Simulation summary

According to r2SCAN, tetragonal Sc4PtAg3 (P4/mmm, no. 123) has a theoretical bandgap energy of 0.0 eV.

According to HSE06, Ba6P2NBr3 (C2/m) has a theoretical bandgap energy of 1.9 eV.

According to HSE06, orthorhombic CuZnPdO4 (Imma, no. 74) has a theoretical bandgap energy of 1.9 eV.

At the r2SCAN+rVV10 level, triclinic C16H16BrNO2 (P-1, no. 2) shows a theoretical bandgap energy of 3.3 eV.

According to r2SCAN, rhombohedral Ba2SrZn9 (R-3m, no. 166) has a theoretical bandgap energy of 0.0 eV.

At the r2SCAN level, orthorhombic Sc6Ag5Zn (Cmmm, no. 65) shows a theoretical bandgap energy of 0.0 eV.

According to HSE06, CsNaCd3O4 (Cm) has a theoretical bandgap energy of 2.0 eV.

At the HSE06 level, Ag2Se2O7 (P21/c) shows a theoretical bandgap energy of 2.0 eV.

At the HSE06 level, rhombohedral NaY2PaS6 (R3, no. 146) shows a theoretical bandgap energy of 3.4 eV.

According to r2SCAN, Zn12Al17 (I-43m) has a theoretical bandgap energy of 0.0 eV.

According to HSE06, tetragonal Cs2PdBr4Cl2 (I4/mmm, no. 139) has a theoretical bandgap energy of 1.4 eV.

According to HSE06, tetragonal NaGaThCl6 (P4_2nm, no. 102) has a theoretical bandgap energy of 4.7 eV.

At the HSE06 level, rhombohedral Ag2TcCl6 (R-3, no. 148) shows a theoretical bandgap energy of 2.6 eV.

At the HSE06 level, monoclinic Mo2O2(PO4)(P2O7) (P2_1/c, no. 14) shows a theoretical bandgap energy of 1.0 eV.

At the HSE06 level, monoclinic C14H17NO2 (P2_1, no. 4) shows a theoretical bandgap energy of 5.3 eV.

At the HSE06 level, tetragonal Nd2NiO4 (P4_2/ncm, no. 138) (remark: 4f levels left out) shows a theoretical bandgap energy of 3.4 eV.